Calculated properties

4H-silicon carbide, Mg_Si–C_Si complex, 4H polytype, charge -1, spin 1/2, on the quasi-cubic site of Si and the quasi-cubic site of Si, about C1 symmetry, nucleus: Si with 4 C at 1.86 to 1.93 Å, 1.93 Å from the atom with the most spin, mean of 2 alike; HSE06; atomic spin population (Voronoi partitioning): 0.005 electrons; integrated s spin density inside the atomic PAW sphere: -0.003 electrons; net p-electron spin within the atom's projector augmented-wave sphere: -0.008 electrons; d-orbital spin population in the atom's PAW sphere: 0.009 electrons
silicon-I, Sn_Si–Pt_Si complex, charge -1, spin 1/2, about C1 symmetry, nucleus: Sn with 3 Si at 2.55 to 2.56 Å and 1 Pt at 2.56 Å, part of the defect, 2.56 Å from the atom with the most spin; r²SCAN on HSE06 geometries (remark: sensitive to the k-mesh); atomic spin population (Voronoi partitioning): 0.006 electrons
monoclinic HfO2 in P21/c, F on O's site next to Lu on Hf's site, charge -1, spin 1/2, on the O site with 3 Hf at a mean 2.08 Å, about C1 symmetry, nucleus: Hf with 6 O at 2.07 to 2.28 Å and 1 F at 2.16 Å, with the most spin; HSE06; atomic spin population (Voronoi partitioning): 0.284 electrons; integrated s spin density inside the atomic PAW sphere: 0.002 electrons; net p-electron spin within the atom's projector augmented-wave sphere: 0.003 electrons; d-orbital spin population in the atom's PAW sphere: 0.248 electrons
beta-Si3N4 in P63/m, Hf on Si's site next to a vacancy of N, charge -2, spin 1/2, on the N site with 3 Si at a mean 1.74 Å, about Cs symmetry, nucleus: Si with 3 N at 1.80 to 1.82 Å, 2.62 Å from the atom with the most spin, mean of 2 alike; DD-PBE0 on HSE06 geometries; atomic spin population (Voronoi partitioning): 0.099 electrons
HfZrO4 in Pc, La on Hf's site next to Y on Zr's site, polar orthorhombic phase, Hf and Zr in alternate (001) planes, charge -1, spin 1/2, about C1 symmetry, nucleus: Hf with 7 O at 2.07 to 2.20 Å, 2.13 Å from the atom with the most spin; DD-PBE0 on HSE06 geometries (remark: this charge is never the stable one; the defect's images may have set the spin's place); atomic spin population (Voronoi partitioning): -0.007 electrons
rutile SnO2 in P42/mnm, Mn on Sn's site, charge 0, spin 3/2, about D2h symmetry, nucleus: Sn with 6 O at 2.06 to 2.09 Å, 3.69 Å from the atom with the most spin, mean of 4 alike; PBEsol on HSE06 geometries; atomic spin population (Voronoi partitioning): 0.002 electrons
alpha-aluminum oxide in R-3c, Ir_i, charge 0, spin 1/2, about C1 symmetry, nucleus: Ir with 5 O at 2.01 to 2.48 Å and 1 Al at 2.18 Å, part of the defect and with the most spin; PBEsol on HSE06 geometries (remark: this charge is never the stable one); atomic spin population (Voronoi partitioning): 0.692 electrons
Si2N2O in Cmc21, B on Si's site next to C on N's site, charge -1, spin 1/2, about C1 symmetry, nucleus: Si with 1 O at 1.63 Å, 2 N at 1.72 to 1.75 Å and 1 C at 1.81 Å, 1.81 Å from the atom with the most spin; PBEsol on HSE06 geometries; atomic spin population (Voronoi partitioning): 0.027 electrons